DFT results

Crystal	Theory	Remark	Result
P4/mmm Ba2Nb5O9(001) on I4/mmm Ba4Sb2O(001)	r2SCAN+rVV10 with HSE06 band edges	this method failed a lab check: a barrier's change between two metals on one substrate	φ<sub>Bn</sub> 1.28 eV; φ<sub>Bp</sub> -0.32 eV
P6<sub>3</sub>/mmc CrSb(10-10) on a P-3m1 CaMg<sub>2</sub>N<sub>2</sub>(10-11) substrate	r2SCAN+rVV10 with HSE06 band edges	this method failed a lab check: a barrier's change between two metals on one substrate	φ<sub>Bn</sub> 1.54 eV; φ<sub>Bp</sub> 1.77 eV
TiN(001)/GaN(11−20)	r2SCAN+rVV10	-	interface distance d<sub>int</sub> 2.18 Å
Pmc2<sub>1</sub> ScAlN<sub>2</sub>(010) [wurtzite (10-10)]/I4<sub>1</sub>/a BaAu<sub>2</sub>O<sub>4</sub>(100)	r2SCAN+rVV10	-	ideal work of separation (W<sub>sep</sub>) 2.70 J/m²; d<sub>min</sub> (film–substrate) 2.10 Å; interface dipole -1.57 eV
Ag(111)/WB(110)	r2SCAN+rVV10	-	separation work 2.15 J/m²; adhesion energy W<sub>ad</sub> (capped at twice the metal's surface energy) 2.15 J/m²; Young's contact angle 42 °; interface distance d<sub>int</sub> 2.05 Å
Pm-3m NdZn(111)/R-3m Ca<sub>2</sub>AsI(0001)	r2SCAN+rVV10	this method failed a lab check: work of separation	ideal work of separation (W<sub>sep</sub>) 0.72 J/m²
amorphous Ga<sub>0.6</sub>Be<sub>0.4</sub>O<sub>0.79</sub>N<sub>0.34</sub> on GaN	r2SCAN with hybrid band edges	a learned potential made the glass; this method failed a lab check: barrier for electrons	electron barrier height 0.901 eV
P-1 HfZrO<sub>4</sub>(001) [baddeleyite (001)] on Pa-3 MgTe<sub>2</sub>(100)	r2SCAN+rVV10 with HSE06 band edges	-	ΔE<sub>v</sub> (HfZrO<sub>4</sub> relative to MgTe<sub>2</sub>) -3.46 eV; ΔE<sub>c</sub> (HfZrO<sub>4</sub> relative to MgTe<sub>2</sub>) 0.17 eV